Simulation summary

At the r2SCAN+rVV10 level, a gain peak (mostly the Ge-H stretch of GeH bonded to Ge and two Si) in the infrared difference spectrum (after less before, reacting groups only, field normal to the surface, 20 cm-1 line width) of the step AsH3(g) → AsH2* + H* (at two bonded surface atoms (bare Ge and bare Ge)) on otherwise H-passivated (110) surface of Si (1.3 nm² supercell) (remark: not checked against measurements; the product may have lower forms) shows an IR intensity gain per cell, expressed as a single line of equal peak height of 11 km/mol.
At the r2SCAN+rVV10 level, a gain peak (mostly the antisymmetric deformation of CH3 bonded to C; the lower in wavenumber of 2 such) in the infrared difference spectrum (after less before, reacting groups only, field normal to the surface, 20 cm-1 line width) of the step Cu(acac)2 → Cu(acac)* + acac* on bare Ru(0001) surface (1.0 nm² supercell) (remark: not checked against measurements; the product may have lower forms) shows an IR intensity gain per cell, expressed as a single line of equal peak height of 19 km/mol.
According to r2SCAN+rVV10, a gain peak (mostly the scissor of NH2 bonded to Hf and Si) in the infrared difference spectrum (after less before, reacting groups only, field normal to the surface, 20 cm-1 line width) of the step N-H* + HfCl4 → N-HfCl3* + HCl on β-Si$_{3}$N$_{4}$(10-10) with surface densities of 4.5 nm⁻² for NH$_{2}$ and 4.5 nm⁻² for NH (1.3 nm² supercell) (remark: not checked against measurements; the product may have lower forms) has an IR intensity gain per cell, expressed as a single line of equal peak height of 17 km/mol.
According to r2SCAN+rVV10, a gain peak (mostly the O-H stretch of hydrogen-bonded OH bonded to Si) in the infrared difference spectrum (after less before, reacting groups only, field normal to the surface, 20 cm-1 line width) of the step O-H* + HfCl4 → O-HfCl3* + HCl on α-quartz SiO2(0001) with 9.7 geminal silanols per nm² (1.4 nm² cell) (remark: not checked against measurements; the product may have lower forms) has an IR intensity gain per cell, expressed as a single line of equal peak height of 20 km/mol.